DFT results

1. the gas-phase reaction Nb(NtBu)(OMe)3 → Nb(NtBu)(OMe)2 + OMe: a collision-limit estimate on r2SCAN-D4//PBE0-D3(BJ) (remark: not checked against measurements) log10 of an upper bound on the high-pressure rate constant in s⁻¹ (200 °C) -26.9, log10 of an upper bound on the high-pressure rate constant in s⁻¹ (300 °C) -18.7, log10 of an upper bound on the high-pressure rate constant in s⁻¹ (400 °C) -12.9
2. ordered Hf0.5Zr0.5O2 (#2), Cu dopant on a Zr site (CuZr), ordered phase of the alloy: r²SCAN (remark: this charge state isn't settled) Bader charge of the Cu atom (defect charge -1) 1.45 e
3. P42/nmc-phase Hf0.5Zr0.5O2 with 6.25% Y and 3.12% Ti cation substitution, compensated by vacancies on 1.56% of the O sites, zero external stress, random alloy modelled by one Zr15Hf14Y2TiO63 SQS: LDA (remark: not checked against measurements) mean optical permittivity 5.38
4. atomic N adsorbed on Mo(110) precovered with 23.2 B per nm², 1.12 nm² cell: optB88-vdW//rev-vdW-DF2 (remark: the same calculation in rev-vdW-DF2 missed its lab check on clean surfaces) formation energy (against NH3(g) and H2(g)) -0.65 eV, change in adsorption energy from the clean surface (positive if weaker) 0.36 eV
5. CaF2-type CoSi2: optB88-vdW change in relaxed volume from rev-vdW-DF2's 1.1 %
6. surface dissociation step AlH(CH3)Cl* + * → AlH(CH3)* + Cl* on Al/Rh-terminated RhAl(110): rev-vdW-DF2 Al-Cl distance in the transition state (breaking bond) 2.83 Å, magnitude of the transition state's imaginary frequency (rigid slab) 69 cm-1, net Bader charge on the adsorbate in the transition state 0.23 e, zero-point correction to the forward barrier -0.02 eV
7. the gas-phase reaction SiCl3(CH2CH2CH3) + Si(O)(OSiH3)3 → SiCl3(CHCH2CH3) + Si(OH)(OSiH3)3, second reactant: a molecular model of a non-bridging oxygen, which is an Si-O radical; surface modeled: silica: PW6B95-D3(BJ)//ωB97X-D3(BJ) (remark: not checked against measurements) activation enthalpy at 298 K (from separated reactants, doublet path) -35.1 kJ/mol
8. clean Ru(0001), bis(2,4-dimethylpentadienyl)ruthenium adsorbed on a full inhibitor layer of aniline (bound by aniline → C6H6N* + ½ H2; 1.9 per nm²), slab cell with a surface area of 1.57 nm²: rev-vdW-DF2//r2SCAN+rVV10 (remark: not checked against measurements) molecular adsorption energy (negative if bound) -0.91 eV
9. otherwise chlorine-covered silicon (001)-(2×1) surface, reaction PH2C(CH3)3(g) → PHC(CH3)3* + H* (dissociative adsorption) at the two atoms of one dimer (bare Si and bare Si), lateral cell area of 2.36 nm²: RPBE//r2SCAN+rVV10 (remark: not checked against measurements) adsorption energy before reaction (negative if bound) -0.90 eV, reaction energy (from the separated reactants to the product) -1.07 eV
10. amorphous-phase InGaZnO4, Zn atom (bonded to 4 O; 3.77 Å from the defect) at interstitial H (charge +1; as a hydroxyl; nearest metals Zn at 2.4 Å, In at 2.7 Å, In at 2.9 Å, Zn at 2.9 Å and In at 2.9 Å): HSE06 on r2SCAN geometries (remark: such values missed their lab check; a learned potential made the glass; includes a lasting rearrangement of the glass) quadrupole coupling C_Q of ⁶⁷Zn 26.6 MHz
11. F_O in free-standing monolayer SnO: rev-vdW-DF2 (remark: a lower bound, as the guest's own compounds aren't counted; not checked against measurements) formation energy when neutral (Sn-rich, with F from F2 gas) -2.34 eV, formation energy when neutral (O-rich, with F from F2 gas) 0.29 eV
12. reaction Cu(hfac)(cod)* → Cu(cod)* + hfac* on Cu(111), cod: 1,5-cyclooctadiene, hfac: hexafluoroacetylacetonate: r2SCAN+rVV10//rev-vdW-DF2 (remark: this method puts whole depositions too far uphill) reaction energy (each species adsorbed separately) -0.34 eV